DFT results

At the HSE06 hybrid DFT level, MnRh2Al3 (P4/mmm) (+2% biaxial strain in the (110) plane) shows a net magnetization of 0.5 μ_B/atom.

At the HSE06 hybrid DFT level, CaCoCu2 (R3m) shows a net magnetization of 0.5 μ_B/atom.

According to DFT (PBEsol), CoPdSi (F-43m) (on the lattice of IrPdSi) has a net magnetization of 0.1 μ_B/atom.

At the DFT-LDA level, MoPt3 (Pm-3m) (on the lattice of CrPt3) shows a net magnetization of 0.0 μ_B/atom.

According to DFT-LDA, cubic SnCo<sub>2</sub>Sc (Fm-3m, #225) (external pressure of 5 GPa) has a net magnetization of 0.2 μ_B/atom. When SnCo2Sc (Fm-3m) at ambient pressure is measured, the saturation moment per atom is 0.255 μB (at 4.2 or 5 K).

According to r2SCAN+rVV10, tetragonal Ga<sub>2</sub>Ni<sub>4</sub>AgCo (I4/mmm, #139) has a net magnetization of 0.3 μ_B/atom.

At the HLE17 level, RuNi8 (I4/mmm) shows a net magnetization of 0.8 μ_B/atom.

At the DFT-LDA level, hexagonal PbMn<sub>2</sub> (P6<sub>3</sub>/mmc, #194) shows a net magnetization of 1.9 μ_B/atom.

At the HSE06 hybrid DFT level, rhombohedral IrNd<sub>6</sub>O<sub>12</sub> (R-3, #148) (remark: doubtful) shows a net magnetization of 0.8 μ_B/atom.

According to r2SCAN meta-GGA, infinite-layer NiLaO<sub>2</sub> (biaxial ε<sub>∥</sub> = -1%, (100) plane) has a net magnetization of 0.2 μ_B/atom.

According to r2SCAN meta-GGA, rhombohedral RuPdF<sub>6</sub> (R-3, #148) (biaxial ε<sub>∥</sub> = +0.5%, (0001) plane) (remark: doubtful: two programs disagree under PBEsol) has a net magnetization of 0.0 μ_B/atom.

According to HSEsol, tetragonal NiFe<sub>2</sub>Mn (P4/mmm, #123) (external pressure of 2.5 GPa) has a net magnetization of 2.7 μ_B/atom.

According to DFT (PBEsol), tetragonal AgCuTi (I4mm, #107) has a net magnetization of 0.1 μ_B/atom.

At the r2SCAN meta-GGA level, rhombohedral FeVF<sub>6</sub> (R-3, #148) (remark: doubtful) shows a net magnetization of 0.4 μ_B/atom.

At the vdW-DF-cx level, VWS4 (Amm2) shows a net magnetization of 0.1 μ_B/atom.

According to DFT (PBEsol), rhombohedral MoLu<sub>3</sub>O<sub>6</sub> (R-3, #148) (remark: doubtful) has a net magnetization of 0.3 μ_B/atom.